| crystal | space group | system | experiment | theory | remark | result |
|---|---|---|---|---|---|---|
| ordered SrZr0.5Ti0.5O3 | P4mm, No. 99 | - | - | r²SCAN | doubtful: it includes the strain energy of another functional's geometry | energy relative to the Pmm2 structure 3.79 meV/atom |
| Tl3Cu5O4 | C2, No. 5 | - | - | PBEsol+D3(BJ) | - | calculated smallest direct gap 0.876 eV |
| MgCo2O4 | Pmmn, No. 59 | - | - | r²SCAN | doubtful | hole mass (harmonic mean over directions) 3.488 m_e |
| Bi2Se3 | Pnma, No. 62 | ε_biax = -4.5% in the (010) plane | unstrained Bi2Se3 (R-3m): electron mass = 0.155 m_e | rev-vdW-DF2 | - | electron effective mass 0.19 electron masses |
| Mn2PtNi5 | Pmmm | - | - | r²SCAN | - | magnetic moment 1.36 μB per atom |
| CaMnSe3 | I4/m, No. 87 | - | - | PBEsol | not the ground state; doubtful: it includes the strain energy of another functional's geometry | formation energy -0.92 eV per atom |
| ordered W0.75Mo0.25 | R-3m, No. 166 | ε_biax = -1% in the (0001) plane | - | MACE-MPA-0 (machine-learned potential) | - | volume 15.8 Å³ per atom |
| HfTa2MoC4 | Pmm2 | - | - | LDA | - | density of states within about 0.2 eV of the Fermi level 0.356 states/eV per atom |
| PbNi2O3 | Cmmm, No. 65 | constrained to the PbPd2O3 lattice | - | PBEsol | - | density of states within about 0.2 eV of the Fermi level 0.758 states/eV per atom; spin polarisation near the Fermi level -52.53 %; largest spin moment on one atom 0.765 μB |
| InAlO3 | Pm-3m, No. 221 | under 8 GPa pressure | - | LDA | - | volume 9.3 Å³ per atom |
| Ga2Al4N3Sb3 | P3m1 | - | - | rVV10 | - | volume 18.5 Å³ per atom |
| ordered Sn1.5Ge1.5N4 | R3, No. 146 | - | - | vdW-DF-C09 | - | volume 13.1 Å³ per atom |